Computed values

tetragonal MgSn2O3 in P4mm, No. 99 | rev-vdW-DF2 | volume: 18.0 Å³/atom